First-principles data

Q: What does LDA give for strontium hexafluorotitanate (R-3m)?
A: The calculated direct band gap is 4.402 eV.

Q: What does HSE06 give for Li2GeF6 (P-31m) (on the lattice of Li2PbF6)?
A: The calculated direct band gap is 8.334 eV.

Q: What does DSH give for Mg2BiSbO6 (R-3)?
A: The calculated direct band gap is 4.986 eV.

Q: What does evGW0@PBEsol give for ordered Ga0.5Al0.5N (Pmmn) (biaxially strained by -3% in the (100) plane)?
A: The calculated direct band gap is 3.832 eV.

Q: What does HISS give for ordered InAs0.4Sb0.6 (Imm2) (biaxially strained by -3% in the (001) plane)?
A: The calculated direct band gap is 0.473 eV, the strain energy E_s is 14.91 meV per atom and the average in-plane normal stress (+ tensile, − compressive) is -2.608 GPa.
As measured, unstrained InAs0.4Sb0.6 (alloy, F-43m) has an optical gap of 0.1 eV (298 K, approximate composition of gap minimum; may be raised by Moss-Burstein shift, optical absorption).

Q: What does M08-SO give for NaLiCdTiO4 (I-4) (biaxially strained by -3% in the (001) plane)?
A: The calculated direct band gap is 7.658 eV.

Q: What does PBEsol0 give for SnPbGe3Si3 (Pm) (biaxially strained by +0.8% in the (001) plane)?
A: The calculated direct band gap is 0.932 eV, the strain energy E_s is 1.967 meV per atom and the average in-plane normal stress (+ tensile, − compressive) is 1.582 GPa.

Q: What does HSE06 give for ZrSi2C3 (P3m1)?
A: The calculated direct band gap is 1.421 eV.

Task: estimate the HSE06 result for the thallium lanthanum fluoride TlLaF4 (P4/mmm).
Answer: calculated direct band gap 5.421 eV

Task: estimate the HSE06 result for the cesium potassium lutetium chloride Cs2KLuCl6 (Fm-3m).
Answer: calculated direct band gap 6.474 eV

Task: estimate the LDA result for Na3AlP2 (Ibam).
Answer: calculated direct band gap 1.450 eV

Q: What does BLYP give for the strontium selenide Sr2Se3 (I41md) (external pressure of 4 GPa)?
A: The calculated direct band gap is 0.221 eV.